Cd2Ge2Sb3N [C2] was studied in r2SCAN, where its density ρ equals 6.04 g cm⁻³, its signed distance to the hull of all other phases (positive above) equals 187 meV/atom, its E_coh equals 2.69 eV atom⁻¹ and its Fermi-level density of states equals 0.01 per eV per atom. Within r2SCAN, Ag6CrF12 [R-3, no. 148] is found to have a density ρ of 5.65 g cm⁻³, a signed distance to the hull of all other phases (positive above) of -9 meV/atom, an E_coh of 3.30 eV atom⁻¹ and a Fermi-level density of states of 0.28 per eV per atom. In the lab, Cr2B (I4/mcm) shows a density of 6.53 g/cm³ (CuAl2 type, theoretical (X-ray) density). tetragonal Cr2B was studied in r2SCAN, where its density ρ equals 6.88 g cm⁻³, its signed distance to the hull of all other phases (positive above) equals 63 meV/atom, its E_coh equals 4.59 eV atom⁻¹ and its Fermi-level density of states equals 0.71 per eV per atom. When NbSe2 (2H, P63/mmc) is measured, the density is 6.3 g/cm³. 3R-NbSe2 was studied in rev-vdW-DF2, where its density ρ equals 6.36 g cm⁻³, its signed distance to the hull of all other phases (positive above) equals 5 meV/atom and its Fermi-level density of states equals 0.96 per eV per atom. When Cu5V2O10 (P21/c) is measured, the density is 5 g/cm³ (stoiberite, synthetic, specific gravity). stoiberite (Cu5V2O10) was studied in r²SCAN+U, where its density ρ equals 4.84 g cm⁻³ and its signed distance to the hull of all other phases (positive above) equals 15 meV/atom. MgAl2S4 [R-3m, no. 166] was studied in r²SCAN+rVV10, where its density ρ equals 2.39 g cm⁻³, its signed distance to the hull of all other phases (positive above) equals 38 meV/atom and its E_coh equals 4.46 eV atom⁻¹. Within r²SCAN+U, V3Si2O8 [Pc] is found to have a density ρ of 4.25 g cm⁻³ and a signed distance to the hull of all other phases (positive above) of 26 meV/atom. Ti4PdZn [P4/mmm, no. 123] was studied in r2SCAN, where its density ρ equals 6.29 g cm⁻³, its signed distance to the hull of all other phases (positive above) equals -5 meV/atom, its E_coh equals 4.37 eV atom⁻¹ and its Fermi-level density of states equals 0.70 per eV per atom.